DFT results

[r2SCAN] Hf2SnSb3 [P-4m2]: mean Bader charge (Hf) = 1.48 e, mean Bader charge (Sn) = -0.33 e, mean Bader charge (Sb) = -0.87 e
[r2SCAN] Ta2Ru5Ge [Pbam, orthorhombic]: mean Bader charge (Ta) = 1.45 e, mean Bader charge (Ru) = -0.60 e, mean Bader charge (Ge) = 0.09 e
[r2SCAN] Sr3Mg2Al7 [R-3m]: mean Bader charge (Sr) = 1.23 e, mean Bader charge (Mg) = 1.37 e, mean Bader charge (Al) = -0.92 e
[r2SCAN] Ba4NiZn3 [Pmm2, orthorhombic]: mean Bader charge (Ba) = 0.98 e, mean Bader charge (Ni) = -1.14 e, mean Bader charge (Zn) = -0.92 e
[r²SCAN+rVV10] Tl2TiSb2Se6 [C2/m, monoclinic]: mean Bader charge (Tl) = 0.58 e, mean Bader charge (Ti) = 1.72 e, mean Bader charge (Sb) = 1.07 e, mean Bader charge (Se) = -0.83 e
[r²SCAN+rVV10] cubic sodium bismuthide: mean Bader charge (Na) = 0.77 e, mean Bader charge (Bi) = -2.31 e
[r2SCAN] Ho2O3 (holmia) [P-3m1, trigonal]: mean Bader charge (Ho) = 2.15 e, mean Bader charge (O) = -1.43 e
[r2SCAN] Rb3Cd2F7 [I4/mmm, tetragonal]: mean Bader charge (Rb) = 0.91 e, mean Bader charge (Cd) = 1.48 e, mean Bader charge (F) = -0.81 e